Task: estimate the r²SCAN result for Ag1 Mg4 (space group No. 87).
Answer: plasma energy 6.61 eV, r.m.s. Fermi speed 11.0 ×10⁵ m/s, ρλ 13.1 ×10⁻¹⁶ Ω m², ωp,min 6.20 eV, maximum plasma frequency 6.80 eV and ρ × λ (best axis) 12.3 ×10⁻¹⁶ Ω m²

Q: What does r²SCAN give for Al6 Mn1 Si2 (space group No. 189)?
A: The plasma energy is 3.50 eV, the r.m.s. Fermi speed is 5.12 ×10⁵ m/s, the ρλ is 22.2 ×10⁻¹⁶ Ω m², the ωp,min is 1.83 eV, the maximum plasma frequency is 5.48 eV and the ρ × λ (best axis) is 9.38 ×10⁻¹⁶ Ω m².

Q: What does r²SCAN give for La2 Pt2 Sc1 Zr1 (space group No. 72)?
A: The plasma energy is 3.44 eV, the r.m.s. Fermi speed is 3.58 ×10⁵ m/s, the ρλ is 16.1 ×10⁻¹⁶ Ω m², the ωp,min is 3.20 eV, the maximum plasma frequency is 3.72 eV and the ρ × λ (best axis) is 14.4 ×10⁻¹⁶ Ω m².

Task: estimate the r²SCAN result for Sc2MgCu3 (space group P-3m1).
Answer: plasma energy 3.95 eV, r.m.s. Fermi speed 4.03 ×10⁵ m/s, ρλ 13.9 ×10⁻¹⁶ Ω m², ωp,min 3.92 eV, maximum plasma frequency 4.00 eV and ρ × λ (best axis) 13.8 ×10⁻¹⁶ Ω m²

Task: estimate the r2SCAN+rVV10 result for Cl12 La7 Sn1 (space group No. 148).
Answer: plasma energy 1.19 eV, r.m.s. Fermi speed 4.23 ×10⁵ m/s, ρλ 147 ×10⁻¹⁶ Ω m², ωp,min 0.10 eV, maximum plasma frequency 2.06 eV and ρ × λ (best axis) 49.1 ×10⁻¹⁶ Ω m²

Task: estimate the r²SCAN result for Co23 Zr6 (space group No. 225).
Answer: plasma energy 2.12 eV, r.m.s. Fermi speed 1.83 ×10⁵ m/s, ρλ 23.6 ×10⁻¹⁶ Ω m² and spin polarisation of the current 56 %

Q: What does r²SCAN give for La2 Mg1 Rh2 (space group No. 127)?
A: The plasma energy is 2.28 eV, the r.m.s. Fermi speed is 4.49 ×10⁵ m/s, the ρλ is 45.7 ×10⁻¹⁶ Ω m², the ωp,min is 1.57 eV, the maximum plasma frequency is 2.56 eV and the ρ × λ (best axis) is 37.5 ×10⁻¹⁶ Ω m².

Task: estimate the r²SCAN result for Nb5 Ru6 Ta1 (space group No. 65).
Answer: plasma energy 5.25 eV, r.m.s. Fermi speed 4.37 ×10⁵ m/s, ρλ 8.61 ×10⁻¹⁶ Ω m², ωp,min 4.94 eV, maximum plasma frequency 5.50 eV and ρ × λ (best axis) 8.23 ×10⁻¹⁶ Ω m²

Task: estimate the r²SCAN result for Ge1 In2 Ti6 (space group No. 189).
Answer: plasma energy 1.53 eV, r.m.s. Fermi speed 1.50 ×10⁵ m/s, ρλ 34.3 ×10⁻¹⁶ Ω m², ωp,min 1.38 eV, maximum plasma frequency 1.79 eV and ρ × λ (best axis) 25.5 ×10⁻¹⁶ Ω m²

Task: estimate the r²SCAN result for Hf1 Pd3 Zn2 (space group No. 164).
Answer: plasma energy 4.56 eV, r.m.s. Fermi speed 5.03 ×10⁵ m/s, ρλ 12.7 ×10⁻¹⁶ Ω m², ωp,min 3.69 eV, maximum plasma frequency 4.94 eV and ρ × λ (best axis) 11.0 ×10⁻¹⁶ Ω m²

Q: What does r²SCAN give for Au2 Cu5 Zn4 (space group No. 12)?
A: The plasma energy is 7.65 eV, the r.m.s. Fermi speed is 10.5 ×10⁵ m/s, the ρλ is 9.21 ×10⁻¹⁶ Ω m², the ωp,min is 7.19 eV, the maximum plasma frequency is 7.96 eV and the ρ × λ (best axis) is 8.67 ×10⁻¹⁶ Ω m².

Q: What does r²SCAN give for Al2 Co2 Mn2 Pt1 Rh1 (space group No. 115)?
A: The plasma energy is 3.90 eV, the r.m.s. Fermi speed is 4.98 ×10⁵ m/s, the ρλ is 17.4 ×10⁻¹⁶ Ω m², the ωp,min is 3.84 eV, the maximum plasma frequency is 4.01 eV and the ρ × λ (best axis) is 16.7 ×10⁻¹⁶ Ω m².

Task: estimate the r2SCAN+rVV10 result for Ba1 Te3 V1 (space group No. 36).
Answer: plasma energy 1.03 eV, r.m.s. Fermi speed 2.17 ×10⁵ m/s, ρλ 114 ×10⁻¹⁶ Ω m², ωp,min 0.99 eV, maximum plasma frequency 1.10 eV and ρ × λ (best axis) 102 ×10⁻¹⁶ Ω m²

Task: estimate the r²SCAN result for Mn2 Mo1 Nb3 (space group No. 123).
Answer: plasma energy 3.67 eV, r.m.s. Fermi speed 3.86 ×10⁵ m/s, ρλ 15.4 ×10⁻¹⁶ Ω m², ωp,min 1.87 eV, maximum plasma frequency 4.29 eV and ρ × λ (best axis) 11.3 ×10⁻¹⁶ Ω m²

Task: estimate the r²SCAN result for Ag3 F2 O2 (space group No. 12).
Answer: plasma energy 1.41 eV, r.m.s. Fermi speed 2.32 ×10⁵ m/s, ρλ 60.9 ×10⁻¹⁶ Ω m², ωp,min 0.86 eV, maximum plasma frequency 1.91 eV and ρ × λ (best axis) 33.4 ×10⁻¹⁶ Ω m²

Q: What does r²SCAN give for Cr1 La2 N3 (space group No. 71)?
A: The plasma energy is 1.87 eV, the r.m.s. Fermi speed is 3.11 ×10⁵ m/s, the ρλ is 45.1 ×10⁻¹⁶ Ω m², the ωp,min is 0.52 eV, the maximum plasma frequency is 3.16 eV and the ρ × λ (best axis) is 16.1 ×10⁻¹⁶ Ω m².

Q: What does r²SCAN give for Ag1 In3 La2 Zn4 (space group No. 115)?
A: The plasma energy is 4.42 eV, the r.m.s. Fermi speed is 6.81 ×10⁵ m/s, the ρλ is 17.9 ×10⁻¹⁶ Ω m², the ωp,min is 4.11 eV, the maximum plasma frequency is 4.57 eV and the ρ × λ (best axis) is 16.0 ×10⁻¹⁶ Ω m².

Task: estimate the r²SCAN result for Fe2 Rh1 (space group No. 65).
Answer: plasma energy 4.67 eV, r.m.s. Fermi speed 7.15 ×10⁵ m/s, ρλ 20.5 ×10⁻¹⁶ Ω m², ωp,min 4.52 eV, maximum plasma frequency 4.80 eV and ρ × λ (best axis) 19.2 ×10⁻¹⁶ Ω m²

Q: What does r²SCAN give for Cu2 Ga1 Os1 Sc4 (space group No. 166)?
A: The plasma energy is 3.91 eV, the r.m.s. Fermi speed is 4.36 ×10⁵ m/s, the ρλ is 14.7 ×10⁻¹⁶ Ω m², the ωp,min is 3.46 eV, the maximum plasma frequency is 4.11 eV and the ρ × λ (best axis) is 13.4 ×10⁻¹⁶ Ω m².

Q: What does r²SCAN give for In1 Pu2 Rh2 (space group No. 127)?
A: The plasma energy is 2.59 eV, the r.m.s. Fermi speed is 2.12 ×10⁵ m/s, the ρλ is 19.9 ×10⁻¹⁶ Ω m², the ωp,min is 2.41 eV, the maximum plasma frequency is 2.93 eV and the ρ × λ (best axis) is 15.9 ×10⁻¹⁶ Ω m².

Task: estimate the r²SCAN result for Ba2 Fe2 N3 (space group No. 64).
Answer: plasma energy 2.17 eV, r.m.s. Fermi speed 3.24 ×10⁵ m/s, ρλ 34.3 ×10⁻¹⁶ Ω m², ωp,min 1.01 eV, maximum plasma frequency 2.90 eV and ρ × λ (best axis) 19.8 ×10⁻¹⁶ Ω m²

Q: What does r²SCAN give for Pd3Cu2In (space group Cmmm)?
A: The plasma energy is 5.89 eV, the r.m.s. Fermi speed is 8.58 ×10⁵ m/s, the ρλ is 12.6 ×10⁻¹⁶ Ω m², the ωp,min is 5.04 eV, the maximum plasma frequency is 7.00 eV and the ρ × λ (best axis) is 9.48 ×10⁻¹⁶ Ω m².

Q: What does r²SCAN give for Rh4InAs3 (space group Imm2)?
A: The plasma energy is 3.06 eV, the r.m.s. Fermi speed is 4.98 ×10⁵ m/s, the ρλ is 27.7 ×10⁻¹⁶ Ω m², the ωp,min is 2.51 eV, the maximum plasma frequency is 3.82 eV and the ρ × λ (best axis) is 16.9 ×10⁻¹⁶ Ω m².

Task: estimate the r2SCAN+rVV10 result for Au2 Ba6 I3 Tl1 (space group No. 12).
Answer: plasma energy 1.42 eV, r.m.s. Fermi speed 2.79 ×10⁵ m/s, ρλ 73.6 ×10⁻¹⁶ Ω m², ωp,min 0.65 eV, maximum plasma frequency 1.73 eV and ρ × λ (best axis) 48.9 ×10⁻¹⁶ Ω m²